DFT results

At the SevenNet-l3i5 (machine-learned potential) level, Al$_3$Ru$_2$Mg (P4/mmm) (remark: without LO-TO splitting) shows a highest zone-center phonon frequency of 414 cm-1.